First-principles data

Crystal & Symmetry & System & Method & Remark & ¹⁷⁷Hf Fermi contact hyperfine interaction [MHz] & Axial part (A∥ − A$_{iso}$)/2 of the ¹⁷⁷Hf hyperfine tensor [MHz] \\
\hline
polar orthorhombic HfO$_2$ & Pca2$_1$, no. 29 & N$_{\mathrm{O}}$–C$_{\mathrm{O}}$, charge 0, spin 1/2, on the O site with 4 Hf at a mean 2.18 Å and the O site with 4 Hf at a mean 2.18 Å, about C1 symmetry, nucleus: Hf with 6 O at 2.03 to 2.38 Å and 1 C at 2.57 Å, 2.57 Å from the atom with the most spin & DFT-HSE06 & the electron may be partly the host's own; the isotropic part lacks core polarization & 36.1 & 6.52 \\